DFT results

MgI2O6 (space group P2_1, monoclinic) (+4.5% shear strain between [010] and [001]) was studied in DFT (PBE) (remark: doubtful), where its harmonic mean of the directional hole effective masses equals 3.917 m_0.
ZrVCl6 (space group Fm-3m, cubic) (on the lattice of ZrTaCl6) was studied in DFT (PBEsol), where its largest local spin magnetic moment μ_spin equals 2.424 μB.